Relaxed structures from a DFT study of Si on Ga's site next to Zn on Ga's site in Ga2O3 (C2/m)

They can include metastable forms and reference structures, such as a clean host or a free molecule. Learned potentials proposed many of the starting structures, and made any amorphous part.

A periodic cell (Ga66O102SiZn), relaxed in r2SCAN:
170
Lattice="-3.3555 -4.5596 -11.2827 -1.3864 -12.1589 5.6413 -10.8701 6.0794 -5.6413" pbc="T T T"
Ga -13.531 1.519 -15.265
O -13.051 -4.57 -13.478
O -13.055 -1.515 -13.498
O -13.056 1.521 -13.492
Ga -10.178 -3.031 -12.953
Ga -10.186 0.016 -12.94
O -9.197 -4.56 -12.656
O -9.192 -1.506 -12.66
Ga -13.419 -6.076 -12.309
Ga -13.394 -3.037 -12.337
Ga -13.405 -0.003 -12.331
O -5.392 -4.559 -11.661
O -11.52 -3.043 -11.672
O -11.517 -6.082 -11.574
O -11.521 0.006 -11.637
O -13.568 -7.587 -10.89
O -7.445 -6.082 -10.929
O -13.571 -4.595 -10.908
O -7.46 -3.046 -10.922
O -13.58 -1.512 -10.942
Ga -11.686 -10.644 -10.239
Ga -11.685 -7.605 -10.226
Ga -5.554 -6.086 -10.243
Ga -11.687 -4.534 -10.218
Ga -5.574 -3.043 -10.237
Ga -11.693 -1.539 -10.211
Ga -11.688 1.498 -10.223
O -9.785 -7.594 -9.893
O -3.646 -6.081 -9.92
O -9.78 -4.577 -9.899
O -9.772 -1.521 -9.911
O -9.776 1.516 -9.902
Ga -8.788 -9.117 -9.626
Ga -8.771 -6.084 -9.616
Ga -8.801 -3.047 -9.611
Ga -8.784 -0.005 -9.605
O -12.028 -12.157 -9.077
O -12.037 -9.114 -9.077
O -5.904 -7.605 -9.078
O -5.911 -4.566 -9.084
O -12.063 -3.051 -9.135
O -5.926 -1.526 -9.073
O -12.043 -0.007 -9.066
O -12.037 3.031 -9.076
O -11.989 -6.092 -8.9
O -8.336 -12.146 -7.838
O -8.372 -9.095 -7.839
O -8.283 -6.098 -7.847
O -8.347 -3.08 -7.835
O -8.281 0 -7.844
Ga -5.449 -13.675 -7.275
Ga -5.443 -10.639 -7.303
Ga -11.594 -9.094 -7.307
Ga -5.425 -7.603 -7.306
Si -11.545 -6.088 -7.308
Ga -5.452 -4.565 -7.306
Zn -11.586 -3.081 -7.291
Ga -5.461 -1.524 -7.299
Ga -11.55 -0.038 -7.289
Ga -11.566 3.026 -7.3
O -10.669 -7.478 -7.058
O -4.456 -12.158 -6.991
O -10.594 -10.604 -7.01
O -4.437 -9.127 -7.015
O -4.445 -6.076 -7.024
O -10.612 -4.792 -7.023
O -4.46 -3.042 -7.014
O -10.538 -1.503 -6.977
O -10.572 1.512 -7.017
O -10.58 4.559 -7.038
Ga -8.675 -13.676 -6.689
Ga -8.68 -10.63 -6.683
Ga -8.647 -7.585 -6.677
Ga -8.683 -4.588 -6.679
Ga -2.549 -3.047 -6.69
Ga -8.689 -1.529 -6.691
Ga -8.665 1.511 -6.685
O -12.788 -6.106 -6.198
O -6.794 -13.677 -5.986
O -6.789 -10.625 -6.004
O -12.908 -9.113 -5.997
O -6.763 -7.606 -5.999
O -6.779 -4.573 -5.994
O -6.797 -1.537 -5.992
O -6.775 1.524 -6
O -8.841 -12.146 -5.279
O -8.849 -9.093 -5.295
O -8.826 -6.102 -5.276
O -2.704 -4.55 -5.283
O -8.845 -3.08 -5.278
O -2.672 -1.496 -5.291
O -8.823 0.01 -5.264
O -8.831 3.047 -5.287
Ga -6.963 -12.156 -4.585
Ga -6.936 -9.114 -4.598
Ga -13.058 -7.63 -4.597
Ga -6.929 -6.082 -4.586
Ga -6.95 -3.044 -4.593
Ga -6.952 -0.006 -4.585
Ga -6.938 3.038 -4.599
O -5.047 -15.205 -4.276
O -5.053 -12.157 -4.263
O -5.028 -9.115 -4.272
O -11.155 -7.606 -4.298
O -5.023 -6.082 -4.266
O -11.164 -4.552 -4.267
O -5.029 -3.035 -4.271
O -5.04 -0.009 -4.27
O -11.16 1.517 -4.261
O -11.174 -1.518 -4.226
Ga -4.069 -13.682 -3.981
Ga -4.05 -10.638 -3.981
Ga -10.168 -9.126 -3.972
Ga -4.023 -7.602 -3.977
Ga -10.18 -6.077 -3.983
Ga -4.041 -4.558 -3.977
Ga -10.172 -3.032 -3.97
Ga -4.031 -1.518 -3.989
Ga -10.168 -0.004 -3.972
Ga -10.168 3.038 -3.986
O -7.299 -10.627 -3.438
O -7.286 -7.602 -3.432
O -7.289 -4.563 -3.432
O -7.307 -1.529 -3.419
O -7.288 1.524 -3.44
O -3.6 -13.693 -2.213
O -3.596 -10.642 -2.209
O -9.7 -9.12 -2.205
O -3.576 -7.597 -2.201
O -9.71 -6.081 -2.21
O -3.582 -4.555 -2.203
O -9.703 -3.035 -2.187
O -3.566 -1.517 -2.214
O -3.58 1.518 -2.209
Ga -6.826 -10.638 -1.663
Ga -6.813 -7.605 -1.658
Ga -6.826 -4.559 -1.659
Ga -6.843 -1.517 -1.641
O -5.847 -12.168 -1.378
O -5.822 -9.126 -1.366
O -5.835 -6.076 -1.371
O -11.966 -4.56 -1.374
O -5.843 -3.034 -1.363
Ga -3.926 -12.162 -1.074
Ga -3.925 -3.038 -1.05
Ga -3.9 -9.119 -1.045
Ga -10.054 -7.603 -1.049
Ga -3.922 -6.08 -1.043
Ga -10.053 -4.564 -1.046
Ga -3.93 0 -1.05
O -8.161 -7.598 -0.361
O -2.039 -6.075 -0.353
O -8.167 -4.558 -0.356
O -2.035 -3.041 -0.36
O -2.091 -9.127 -0.271
O -4.074 -10.707 0.358
O -4.111 -7.58 0.364
O -10.22 -6.076 0.358
O -4.096 -4.55 0.362
Ga -2.213 -7.606 1.046
Ga -2.2 -4.567 1.044
Ga -2.205 -10.575 1.066
O -6.41 -9.127 1.373
O -6.428 -6.075 1.38
Ga -5.424 -10.652 1.653
Ga -5.433 -7.597 1.668
O -2.499 -12.155 2.148
O -2.566 -6.077 2.211
O -2.595 -9.105 2.255
Ga -2.087 -12.159 3.953
